Formula & Space group & Functional & Result \\
\hline
Rh3In2Sb & Cmcm & r2SCAN & avg. Bader charge (Rh) -0.63 e; avg. Bader charge (In) 0.66 e; avg. Bader charge (Sb) 0.56 e \\
SrNi6Cu6 & Immm & r2SCAN & avg. Bader charge (Sr) 1.32 e; avg. Bader charge (Ni) -0.22 e; avg. Bader charge (Cu) 0.00 e \\
Ra2Mg3H10 & C2/m & r2SCAN & avg. Bader charge (Ra) 1.49 e; avg. Bader charge (Mg) 1.66 e; avg. Bader charge (H) -0.80 e \\
Ba3In3Al2 & Cmcm & r2SCAN & avg. Bader charge (Ba) 1.14 e; avg. Bader charge (In) -1.01 e; avg. Bader charge (Al) -0.20 e \\
Zr4RhSi & I422 & r2SCAN & avg. Bader charge (Zr) 0.86 e; avg. Bader charge (Rh) -1.81 e; avg. Bader charge (Si) -1.61 e \\
Li2BaHfS4 & I-42m & r2SCAN & avg. Bader charge (Li) 0.90 e; avg. Bader charge (Ba) 1.52 e; avg. Bader charge (Hf) 2.16 e; avg. Bader charge (S) -1.37 e \\
SrPd3Cu2 & P6/mmm & r2SCAN & avg. Bader charge (Sr) 1.43 e; avg. Bader charge (Pd) -0.49 e; avg. Bader charge (Cu) 0.03 e \\
PdSe2I6 & P-1 & r²SCAN+rVV10 & avg. Bader charge (Pd) 0.20 e; avg. Bader charge (Se) 0.05 e; avg. Bader charge (I) -0.05 e \\
Pr2Zr2O7 & Fd-3m & r2SCAN & avg. Bader charge (Pr) 2.25 e; avg. Bader charge (Zr) 2.69 e; avg. Bader charge (O) -1.41 e \\
Ba2Ge2Se5 & Pnma & r²SCAN+rVV10 & avg. Bader charge (Ba) 1.48 e; avg. Bader charge (Ge) 0.83 e; avg. Bader charge (Se) -0.92 e \\
YMgZnGa & F-43m & r2SCAN & avg. Bader charge (Y) 1.44 e; avg. Bader charge (Mg) 1.54 e; avg. Bader charge (Zn) -1.26 e; avg. Bader charge (Ga) -1.72 e \\
Sc2Ni3Si5 & Cmc21 & r2SCAN & avg. Bader charge (Sc) 1.54 e; avg. Bader charge (Ni) -0.96 e; avg. Bader charge (Si) -0.04 e \\